Simulation summary

| crystal | space group | case | theory | remark | result |
|---|---|---|---|---|---|
| MoIrNi | No. 11 | - | r²SCAN | - | lattice parameter a 4.611 Å; cell length b 4.312 Å; c-axis length 4.646 Å; calculated density 14.34 g/cm^3; mean nearest-neighbour distance 2.585 Å; angle between the a and c axes of the conventional cell 119.6 degrees |
| Hf₄CN | No. 109 | - | r²SCAN | - | lattice parameter a 7.587 Å; c-axis length 6.595 Å; calculated density 12.95 g/cm^3; mean nearest-neighbour distance 2.243 Å |
| LiFeC₂O₆ | No. 148 | - | r²SCAN | not the ground state | lattice parameter a 4.629 Å; c-axis length 14.93 Å; calculated density 3.286 g/cm^3; mean nearest-neighbour distance 1.447 Å |
| Mn₃Al₅ | No. 65 | -1.5% biaxial strain in the (001) plane | GGA-PBEsol | - | lattice parameter a 7.418 Å; cell length b 7.460 Å; c-axis length 3.810 Å; calculated density 4.721 g/cm^3; mean nearest-neighbour distance 2.578 Å; shortest Mn–neighbor distance in the first coordination shell 2.542 Å |